Calculated properties

Task: estimate the revPBE result for GeSn<sub>2</sub> (P-3m1, no. 164).
Answer: electronic density of states near the Fermi level (within about 0.2 eV) 0.102 states/eV per atom

Task: estimate the GGA-PBEsol result for ZrPt<sub>3</sub>Si<sub>2</sub>Ge<sub>2</sub> (Pm, no. 6).
Answer: electronic density of states near the Fermi level (within about 0.2 eV) 0.493 states/eV per atom

Task: estimate the GGA-PBE result for PdCu3InBi (P-6m2).
Answer: electronic density of states near the Fermi level (within about 0.2 eV) 0.322 states/eV per atom

Task: estimate the DFT-LDA result for Co4GaGe3 (R3) (+1% biaxial strain in the (11-20) plane).
Answer: electronic density of states near the Fermi level (within about 0.2 eV) 0.887 states/eV per atom, spin polarisation near the Fermi level -23.71 % and highest spin magnetic moment among all atomic sites 0.165 μB